melt-quenched amorphous InGaZnO4 (quench rate 270 K/ps), In atom (neighbours O at 2.02, 2.04, 2.24, 2.26 and 2.37 Å; nearest metal Ga at 2.91 Å; 2.26 Å from the defect) at an O vacancy (charge +1; the missing O was bonded to 2 In and 2 Zn; nearest metals Zn at 1.9 Å, In at 2.2 Å, In at 2.3 Å, Zn at 2.5 Å and Zn at 3.2 Å) by HSE06 on r²SCAN geometries (remark: not checked against measurements; a learned potential made the glass; this method's Ga and In couplings were 30 to 70% too small in two measured radicals; the isotropic part lacks core polarization; this form is never the stable one in HSE06) → a_iso(¹¹⁵In) 320 MHz, smallest-magnitude eigenvalue of the In-115 hyperfine matrix 301 MHz, ¹¹⁵In A-tensor principal value (middle by absolute value) 303 MHz, ¹¹⁵In A-tensor principal value (largest by absolute value) 356 MHz